Simulation summary

r2SCAN+rVV10 gives RbCePo2 (P63/mmc) a closest Ce–Po contact distance of 3.28 Å and a closest Rb–Po contact distance of 3.71 Å.

r2SCAN+rVV10 gives C10H11Br2CuNO5S (P-1) a closest H–O contact distance of 0.98 Å, a closest H–C contact distance of 1.08 Å, a closest C–O contact distance of 1.29 Å, a closest N–C contact distance of 1.29 Å, a smallest carbon–carbon separation d_min of 1.37 Å and a closest O–S contact distance of 1.44 Å.

DFT (r2SCAN) predicts that Sr2Ag6Ga3 (R-3c) has a closest Ag–Ga contact distance of 2.65 Å and a closest Sr–Ag contact distance of 3.29 Å.

DFT (r2SCAN) predicts that CuMnSbS4 (Imma) has a closest Cu–S contact distance of 2.28 Å, a closest Mn–S contact distance of 2.47 Å and a closest Sb–S contact distance of 2.59 Å.

DFT (r2SCAN) predicts that ZrNiPd (C2/m) has a closest Zr–Ni contact distance of 2.58 Å and a closest Zr–Pd contact distance of 2.73 Å.

r2SCAN+U predicts that NiMnTaO6 (P4_2nm) has a closest Mn–O contact distance of 1.87 Å, a closest Ni–O contact distance of 1.92 Å and a closest Ta–O contact distance of 1.96 Å.

DFT (r2SCAN) gives Zr10Zn3Bi3 (P-62m) a smallest zirconium–zirconium separation d_min of 2.73 Å, a closest Zr–Zn contact distance of 2.84 Å and a closest Zr–Bi contact distance of 2.91 Å.

r2SCAN+rVV10 predicts that Na3TcCl8 (C222) has a closest Tc–Cl contact distance of 2.35 Å and a closest Na–Cl contact distance of 2.65 Å.